Computed values

When AlCl3 on free-standing single-layer h-BN (coverage 0.74 × 10¹⁴ cm⁻², molecular state) is calculated with r²SCAN+rVV10, the adsorbate net charge from Bader analysis is -0.01 e and the ΔE_vac on adsorption is 1.08 eV.